First-principles data

1. an O vacancy near the interface of amorphous ZrO2 on amorphous SiO2, 2.0 Å into the amorphous ZrO2 from interface 2, at a site bonded to 3 Zr: TASK (remark: one site in one model; a metastable level in HSE06; the glass itself may hold the carrier; not converged with the cell's size; the same calculation in HSE06 missed its lab check) trap energy E_T − E_V for the +1/0 transition, with respect to the a-ZrO₂ valence band 4.10 eV
2. clean InN (112̄0) facet, reaction AlCl3(g) → AlCl2* + Cl* (dissociative adsorption; AlCl2 goes to the In atom and Cl to the N atom) at two bonded surface atoms (bare In and bare N), 1.40 nm² cell: r2SCAN+rVV10 (remark: not checked against measurements) precursor-state adsorption energy before reaction (negative = bound) -3.91 eV, E_rxn (product vs. separated reactants) -0.96 eV
3. the aqueous cleavage of the Si-N bond of Si(NH2)3-NH2 (a cluster model of silicon nitride) by HF2⁻, 2 further explicit waters, etchant at 1 mol/L, an alternative to the lowest path found, associative path: LC-ωPBE-D3(BJ)/SMD//B3LYP-D4 (remark: this method missed its lab check; ωB97M-V's Si-N barriers are far below those from measured etch rates) activation free energy at 25 °C (largest rise from the reactants or any earlier minimum) 47.3 kJ/mol
4. a-SrTiO₃, reaction Ti-O + HF → Ti-F + H-O of one molecule with one Ti-O bond, at one 1.78 Å bond picked as typical, with the attacked Ti bonded to 4 O, and the leaving O to 1 Ti and 3 Sr at angles of 99°, 108° and 133° to the bond: PBE0-D3(BJ) on r2SCAN+rVV10 geometries (remark: the same calculation in r2SCAN+rVV10 missed its lab check on reaction energies; a learned potential made the glass; other bonds change too; the search is unsure in glasses with a metal; the molecule splits at another bond first; the attacked bond doesn't fully break) E(product) − E(empty glass) − E(free molecule) -1.30 eV
5. zero-bias (short-circuit) wurtzite GaN(0001) capacitor with two NbO₂-terminated SrNbO₃(001) contacts, 8 cation planes thick, cubic perovskite SrNbO3 strained to fit the film, single domain, planes counted from the interface that the polarization points away from: r2SCAN+rVV10 (remark: not checked against measurements; an interface reacted) mean QTAIM charge of the cations in cation plane 7 1.48 e, mean QTAIM charge of the cations in cation plane 8 1.12 e
6. gas-phase dissociative electron attachment e⁻ + MnCp(CO)(NH3) → Mn(CO)(NH3)⁻ + Cp: B2GP-PLYP-D3(BJ)//ωB97X-D3(BJ) (remark: not checked against measurements; a ground state's spin is unsure; spin-contaminated) minimum energy thermochemically required for the reaction at 0 K 3.01 eV
7. amorphous In-Ga mixed oxide with a molar In-to-Ga ratio of 1:5, Ga atom (bonded to 4 O; 2.66 Å from the defect) at an O vacancy (charge +2; the missing O was bonded to 1 In and 2 Ga; nearest metals In at 1.9 Å, Ga at 2.0 Å, Ga at 2.6 Å, Ga at 2.7 Å and In at 3.3 Å): r2SCAN (remark: such values missed their lab check; a learned potential made the glass; includes a lasting rearrangement of the glass) ⁷¹Ga C_Q 11.7 MHz, quadrupolar asymmetry parameter η_Q 0.42
8. elementary step Hf(NH₃)Br₃* → Hf(NH₂)Br₃* + H* at the Hf/N-terminated (100) surface of HfN: r2SCAN+rVV10//rev-vdW-DF2 (remark: the same calculation in rev-vdW-DF2 missed its lab check; the barrier may be too low, as DFT didn't follow the whole path) activation barrier relative to the adsorbed reactant 0.28 eV
9. Ti (P63/mmc), Os migration by the vacancy mechanism, on Ti's site, paired with a vacancy of Ti: r2SCAN m_Os, lowest-energy state 0 μ_B, defect relaxation volume in the ground state -13.0 Å³, shortest Os-Ti distance in the lowest-energy state 2.62 Å
10. amorphous InGaZnO_x (In/Ga/Zn molar ratio 2/1/2), O atom (neighbours Ga at 1.93 Å (which has 4 O), In at 2.20 Å (4 O), In at 2.31 Å (6 O), In at 2.35 Å (6 O); 2.48 Å from the defect) at an O vacancy with one H 3.6 Å away (charge 0; as H on metal; the missing O was bonded to 1 In, 1 Ga and 1 Zn; the metals nearest to the vacant site are In at 1.9 Å, In at 2.0 Å, In at 2.1 Å, In at 3.3 Å and In at 3.8 Å): r2SCAN (remark: a learned potential made the glass; this form is never the stable one in HSE06) l = 0 component of the spin population in the atom's PAW augmentation sphere 0.006 electrons, spin-up minus spin-down p occupancy of the atom's PAW sphere 0.053 electrons
11. polar orthorhombic (Pca21) Hf0.5Zr0.5O2 with La on 6.25% of the cation sites, compensating vacancies on 1.56% of the O sites and uncompensated vacancies on 1.56% of the O sites, stress-free, one quasi-random Hf15Zr15La2O62 cell, uniform polarization reversal with the polar and spacer layers swapping roles: HSE06 on r2SCAN+rVV10 geometries calculated band-gap energy (at the transition state) 1.7 eV
12. hexagonal lanthana (P3̄m1), N–Zr complex (N(O)–Zr(La)), charge +3, spin 1/2, on the O site with 4 La at a mean 2.39 Å, about C1 symmetry, nucleus: La with 6 O at 2.33 to 2.74 Å and 1 N at 2.57 Å, 2.57 Å from the atom with the most spin: PBEsol on HSE06 geometries (remark: the isotropic part lacks core polarization) isotropic HFCC for lanthanum-139 -7.89 MHz, ¹³⁹La dipolar hyperfine term A_dip (A∥ = A_iso + 2A_dip) 1.64 MHz
13. amorphous Ga-Zn mixed oxide with a molar Ga-to-Zn ratio of 2:1, Ga atom (bonded to 4 O; 3.51 Å from the defect) at interstitial H (charge -1; as a hydroxyl; nearest metals Ga at 2.4 Å, Zn at 2.7 Å, Ga at 2.8 Å, Ga at 3.0 Å and Ga at 3.0 Å): r2SCAN (remark: not checked against measurements; a learned potential made the glass; metals trap two of the electrons; without the cell's charged background, about 0.2 eV higher per unit of positive charge; with the core hole its sign may differ) Ga 1s binding energy shift in the initial-state approximation, relative to the Ga mean in the pristine film -0.25 eV, Ga 1s BE shift (initial state only, same atom, defective minus pristine) -0.11 eV
14. c-indium(III) oxide, Mo atom occupying an In lattice site (Mo(In)), charge +2, spin 1/2, on the In site with 6 O at a mean 2.19 Å, about C2 symmetry, nucleus: Mo with 6 O at 1.87 to 2.19 Å, part of the defect and with the most spin: PBEsol on HSE06 geometries (remark: not checked against measurements) molybdenum-95 NQCC -2.58 MHz
15. amorphous In-Ga-Zn oxide (In:Ga:Zn = 2:3:1), O atom (bonded to 2 In, 1 Ga and 1 Zn; 2.90 Å from the defect) at an O vacancy holding one H (charge +1; as H on metal; the missing O was bonded to 2 In and 2 Ga; nearest metals In at 2.1 Å, Ga at 2.2 Å, Ga at 2.4 Å, In at 2.5 Å and Zn at 2.9 Å): LAK on r2SCAN geometries (remark: such values missed their lab check; a learned potential made the glass) ¹⁷O quadrupole coupling constant (C_Q) 5.52 MHz
16. bare Ta(110), ordered monolayer of the thiol C11H22S (R-SH → RS* + ½ H2, R = undec-10-enyl): optB88-vdW on rev-vdW-DF2 geometries (remark: not checked against measurements; a small difference, which magnifies errors) reaction energy per additional molecule as coverage goes from 3.72 to 4.35 nm⁻² (negative if favourable) -3.7 eV, reaction energy per additional molecule as coverage goes from 4.35 to 5.21 nm⁻² (negative if favourable) -3.0 eV